Computed values

Crystal	Case	Method	Remark	Thermochemical reaction threshold ΔE(0 K) [eV]
gas-phase dissociative ionization e⁻ + GaMe(nPr) → GaMe + nPr⁺ (rearranged) + 2 e⁻	-	ωB97M-V//ωB97X-D3(BJ)	not checked against measurements	8.26
gas-phase ion-pair formation e⁻ + GeMe(NH2) → GeMe⁺ + NH2⁻ + e⁻	-	ωB97M-V//ωB97X-D3(BJ)	not checked against measurements	9.99
gas-phase dissociative ionization e⁻ + Ni(C2Me2)(CO)3 → Ni(C2Me2)(CO)2 + CO⁺ + 2 e⁻	C2Me2: 2-butyne	PBE0-D3(BJ)//ωB97X-D3(BJ)	not checked against measurements	14.41
gas-phase dissociative electron attachment e⁻ + Ni(dmamp) → Ni⁻ + dmamp	dmamp: 1-dimethylamino-2-methyl-2-propoxo	PBE0-D3(BJ)//ωB97X-D3(BJ)	not checked against measurements; the double hybrid and the other functionals disagree	2.41
CHFBr⁻ + F dissociation channel of electron attachment to an isolated CHF2Br molecule	-	ωB97M-V//ωB97X-D3(BJ)	not checked against measurements	3.67
gas-phase ion-pair dissociation e⁻ + YCl3(PH3) → YCl2(PH3)⁺ + Cl⁻ + e⁻	-	ωB97M-V//ωB97X-D3(BJ)	not checked against measurements	7.72
SbBr3⁻ + O dissociation channel of electron attachment to an isolated SbOBr3 molecule	-	ωB97M-V//ωB97X-D3(BJ)	not checked against measurements	0.23
gas-phase dissociative ionization e⁻ + GeMe3(OtBu) → GeMe3⁺ + OtBu + 2 e⁻	-	B2GP-PLYP-D3(BJ)//ωB97X-D3(BJ)	not checked against measurements	10.36
gas-phase DEA pathway of ZrCl2(NH2) with ZrCl2⁻ as the ionic fragment and NH2 as the neutral fragment	-	ωB97M-V//ωB97X-D3(BJ)	not checked against measurements	3.00
gas-phase dissociative electron attachment e⁻ + Rh(MeCp)(CO) → Rh(CO) + MeCp⁻	-	PBE0-D3(BJ)//ωB97X-D3(BJ)	not checked against measurements; a ground state's spin is unsure	1.35
the gas-phase dissociative electron attachment e⁻ + Nb(NH2)2 → Nb(NH2)⁻ + NH2	-	PBE0-D3(BJ)//ωB97X-D3(BJ)	not checked against measurements	3.48
gas-phase ion-pair formation e⁻ + SiH3(NHMe) → SiH3⁻ + NHMe⁺ (rearranged) + e⁻	-	PBE0-D3(BJ)//ωB97X-D3(BJ)	not checked against measurements	8.65
the gas-phase dissociative electron attachment e⁻ + GaMe2(NHMe) → GaMe(NHMe)⁻ + CH3	-	PBE0-D3(BJ)//ωB97X-D3(BJ)	not checked against measurements	2.06
gas-phase dissociative electron attachment e⁻ + SiF2(SMe) → SiF(SMe) + F⁻	-	r2SCAN-D4//ωB97X-D3(BJ)	not checked against measurements	1.57
the gas-phase dissociative ionization e⁻ + SiMe(OH)3 → SiMe(OH)2 + OH⁺ + 2 e⁻	-	r2SCAN-D4//ωB97X-D3(BJ)	not checked against measurements	18.56
the gas-phase ion-pair formation e⁻ + NHCl2 → NHCl⁺ + Cl⁻ + e⁻	-	CCSD(T)//ωB97X-D3(BJ)	not checked against measurements; a ground state's spin is unsure	8.96
gas-phase dissociative ionization e⁻ + BBr3(py) → BBr2(py)⁺ + Br + 2 e⁻	py: pyridine	PBE0-D3(BJ)//ωB97X-D3(BJ)	not checked against measurements	9.06
dissociative attachment process e + CoFCl2 → F⁻ + CoCl2 in the gas phase	-	B2GP-PLYP-D3(BJ)//ωB97X-D3(BJ)	not checked against measurements	-0.73
the gas-phase dissociative ionization e⁻ + AlF3(OMe2) → AlF3 + Me2O⁺ + 2 e⁻	-	PBE0-D3(BJ)//ωB97X-D3(BJ)	not checked against measurements	11.06
the gas-phase dissociative electron attachment e⁻ + SiH(OMe)3 → SiH(OMe)2⁻ + OCH3	-	PBE0-D3(BJ)//ωB97X-D3(BJ)	not checked against measurements	3.72
gas-phase dissociative ionization e⁻ + WOCl4(NCMe) → WOCl4⁺ + MeCN + 2 e⁻	NCMe: acetonitrile	PBE0-D3(BJ)//ωB97X-D3(BJ)	not checked against measurements	10.93
dissociative attachment process e + CrO3 → O⁻ + CrO2 in the gas phase	-	B2GP-PLYP-D3(BJ)//ωB97X-D3(BJ)	not checked against measurements; the double hybrid and the other functionals disagree; spin-contaminated	4.49
the gas-phase dissociative ionization e⁻ + Rh(MeCp)(C2H4) → Rh(C2H4)⁺ + MeCp + 2 e⁻	-	ωB97M-V//ωB97X-D3(BJ)	not checked against measurements	10.16
gas-phase dissociative electron attachment e⁻ + HfCl3(NHMe) → HfCl3 + NHMe⁻	-	ωB97M-V//ωB97X-D3(BJ)	not checked against measurements	4.03
electron-impact ion-pair formation from gas-phase Al(PH3) giving PH3⁺ + Al⁻	-	CCSD(T)//ωB97X-D3(BJ)	not checked against measurements	9.64
reaction MoHCl4(g) + e⁻ → MoCl4⁺(g) + H(g) + 2e⁻	-	CCSD(T)//ωB97X-D3(BJ)	not checked against measurements	10.14
the gas-phase dissociative electron attachment e⁻ + Ti(NMe2)3 → Ti(NMe2)2 + NMe2⁻	-	ωB97M-V//ωB97X-D3(BJ)	not checked against measurements	3.10
Ga⁺ + Cl + 2e⁻ channel of gas-phase GaCl electron ionization	-	PBE0-D3(BJ)//ωB97X-D3(BJ)	not checked against measurements	10.77
gas-phase ion-pair formation e⁻ + ZrCp(OH)2 → ZrCp(OH)⁺ + OH⁻ + e⁻	-	PBE0-D3(BJ)//ωB97X-D3(BJ)	not checked against measurements	9.48
gas-phase electron-impact dissociative ionization GaBrI + e⁻ → Br⁺ + GaI + 2e⁻	-	ωB97M-V//ωB97X-D3(BJ)	not checked against measurements	13.26
the gas-phase ion-pair formation e⁻ + CoO2 → CoO⁺ + O⁻ + e⁻	-	CCSD(T)//ωB97X-D3(BJ)	not checked against measurements; a ground state's spin is unsure	10.57
gas-phase dissociative electron attachment e⁻ + TiMeF → TiMe + F⁻	-	ωB97M-V//ωB97X-D3(BJ)	not checked against measurements	3.06